First-principles data

We ran PBE+U on K₂VSi₂O₇ (space group C2/c, no. 15) and found that its largest local spin magnetic moment μ_spin is 1.010 μ_B.